Calculated properties

Q: What does rev-vdW-DF2 give for PtCl2(CO)2 adsorbed on Si-terminated PtSi(011) (axes b < a < c) precovered with 15.8 Si per nm² (surface cell area 1.58 nm²) (remark: the surface itself rearranges; an adsorbed state may be short-lived; the search may have missed a lower arrangement of the layer)?
A: The minimum adsorbate–surface Pt–Si distance is 2.52 Å, the minimum adsorbate–surface C–Si distance is 1.92 Å, the minimum adsorbate–surface Cl–Si distance is 2.21 Å, the largest Pt-C bond length inside the adsorbate is 2.05 Å, the largest C-O bond length inside the adsorbate is 1.20 Å and the largest Pt-Cl bond length inside the adsorbate is 2.66 Å.